Q: What does the Bethe-Salpeter equation for an X-ray absorption spectrum (on r2SCAN's bands) give for CFO₃RbSr [P6̄m2, #187]?
A: The BSE absorption cross-section at the first C K-edge peak is 8.90 Mb.